Simulation summary

Within HSE06 hybrid DFT, Ti(Sc) (4-fold site) in C₂CrSc₂ in No. 12 (1/12 substitution) is found to have a density of states within about 0.4 eV of the Fermi level of 0.399 states/eV per atom.
BaIrP in No. 64 was studied in r2SCAN+SOC, where its density of states within about 0.4 eV of the Fermi level equals 0.412 states/eV per atom.
Within HSE06 hybrid DFT, Ga(Si) in PbPt₅Si in No. 123 (1/4 substitution) is found to have a density of states within about 0.4 eV of the Fermi level of 0.198 states/eV per atom.
Pd₅SSc in No. 123 was studied in HSE06 hybrid DFT, where its density of states within about 0.4 eV of the Fermi level equals 0.312 states/eV per atom.